First-principles data

## ordered InP$_{0.8}$Sb$_{0.2}$ [#160], (0001) biaxial strain, ε = -3%
PBEsol results
E$_{strain}$: 19.57 meV atom⁻¹
average in-plane stress (tensile positive): -3.853 GPa

## 27R-SiC [#160], (0001) biaxial strain, ε = +1%
Tersoff (force field) results
E$_{strain}$: 3.565 meV atom⁻¹
average in-plane stress (tensile positive): 5.740 GPa

## Co$_{5}$PdNi$_{4}$ [#156], -2.25% equibiaxial strain in (0001), other strain components zero
SevenNet-0 (machine-learned potential) results
E$_{strain}$: 16.91 meV atom⁻¹
average in-plane stress (tensile positive): -10.72 GPa

## Si$_{7}$C [#215], [001] axis strained uniaxially by +3%
PET-OMAD-S (machine-learned potential) results
E$_{strain}$: 5.793 meV atom⁻¹
uniaxial stress (tension positive): 3.702 GPa

## Na$_{2}$Cu$_{4}$S$_{3}$ [#12], (010) biaxial strain, ε = -1.2%
SevenNet-0 (machine-learned potential) results
E$_{strain}$: 1.092 meV atom⁻¹
average in-plane stress (tensile positive): -0.859 GPa

## GeSi$_{2}$N$_{4}$ [#74], (001) biaxial strain, ε = +1.6%
r2SCAN results
E$_{strain}$: 7.583 meV atom⁻¹
average in-plane stress (tensile positive): 8.394 GPa

## Cu$_{2}$CdSnO$_{4}$ [#12], (001) biaxial strain, ε = -1.5%
PBE+U+D3(BJ) results
E$_{strain}$: 3.898 meV atom⁻¹
average in-plane stress (tensile positive): -2.857 GPa

## Ta2WPtSi4 [Pm], -1.5% uniaxial strain along [010]
PET-OMAD-S (machine-learned potential) results
E$_{strain}$: 1.282 meV atom⁻¹
uniaxial stress (tension positive): -1.899 GPa

## In3V3N8 [P-6], -2.4% biaxial strain in the (0001) plane, other dimensions held
PBE results
E$_{strain}$: 12.70 meV atom⁻¹
average in-plane stress (tensile positive): -5.381 GPa

## Hf$_{5}$CN$_{4}$ [#139], [110] axis strained uniaxially by -4.5%
PET-OMat-S (machine-learned potential) results
E$_{strain}$: 44.30 meV atom⁻¹
uniaxial stress (tension positive): -29.12 GPa

## Au$_{5}$Ag [#10], (001) biaxial strain, ε = -1.2%
PET-OMAD-S (machine-learned potential) results
E$_{strain}$: 2.502 meV atom⁻¹
average in-plane stress (tensile positive): -2.098 GPa

## weberite-type Y$_{3}$TaO$_{7}$ [#20], applied [010]–[001] shear of +1.12%
PBEsol results
E$_{strain}$: 0.516 meV atom⁻¹
shearing stress: 1.134 GPa

## ZrSi$_{5}$N$_{8}$ [#82], under uniaxial strain of +1.6% in the [100] direction, other dimensions fixed
PET-OMAD-S (machine-learned potential) results
E$_{strain}$: 2.228 meV atom⁻¹
uniaxial stress (tension positive): 4.473 GPa

## InBP$_{2}$ [#115], (001) biaxial strain, ε = +3%
r2SCAN results
E$_{strain}$: 16.55 meV atom⁻¹
average in-plane stress (tensile positive): 4.811 GPa

## ordered Ta$_{0.5}$Nb$_{0.5}$ [#65], applied [010]–[001] shear of +2.25%
SevenNet-l3i5 (machine-learned potential) results
E$_{strain}$: 0.996 meV atom⁻¹
shearing stress: 0.769 GPa

## ordered InAs$_{0.5}$Sb$_{0.5}$ [#115], -2.25% equibiaxial strain in (100), other strain components zero
LDA results
E$_{strain}$: 12.47 meV atom⁻¹
average in-plane stress (tensile positive): -3.055 GPa

## Ga$_{4}$Al$_{2}$P$_{5}$Sb [#8], (010) biaxial strain, ε = +0.8%
MACE-MPA-0 (machine-learned potential) results
E$_{strain}$: 1.326 meV atom⁻¹
average in-plane stress (tensile positive): 1.197 GPa

## Sc$_{4}$Al$_{3}$N$_{7}$ [#166], -4.5% equibiaxial strain in (0001), other strain components zero
PBEsol results
E$_{strain}$: 83.16 meV atom⁻¹
average in-plane stress (tensile positive): -32.45 GPa

## RbAuO$_{2}$ [#63], +2.4% equibiaxial strain in (001), other strain components zero
PBEsol results
E$_{strain}$: 4.232 meV atom⁻¹
average in-plane stress (tensile positive): 1.336 GPa

## TiSiO$_{4}$ [#3], [001] axis strained uniaxially by +3%
PBEsol results
E$_{strain}$: 1.929 meV atom⁻¹
uniaxial stress (tension positive): 1.420 GPa

## ordered Mg$_{0.5}$Zn$_{0.5}$O [#166], under uniaxial strain of -3% in the [0001] direction, other dimensions fixed
rigid-ion Morse (force field) results
E$_{strain}$: 8.895 meV atom⁻¹
uniaxial stress (tension positive): -10.38 GPa

## Fe$_{3}$Ni$_{2}$ [#123], (100) biaxial strain, ε = +1.5%
PBE results
remark: doubtful
E$_{strain}$: 5.899 meV atom⁻¹

## Si$_{2}$COS [#9], under uniaxial strain of -2.4% in the [010] direction, other dimensions fixed
SevenNet-l3i5+D3(BJ) (machine-learned potential) results
E$_{strain}$: 1.808 meV atom⁻¹
uniaxial stress (tension positive): -1.531 GPa

## ordered Sn$_{0.5}$Ge$_{0.25}$Si$_{0.25}$O$_{2}$ [#10], (001) biaxial strain, ε = +4.5%
MACE-MPA-0 (machine-learned potential) results
E$_{strain}$: 40.16 meV atom⁻¹
average in-plane stress (tensile positive): 13.07 GPa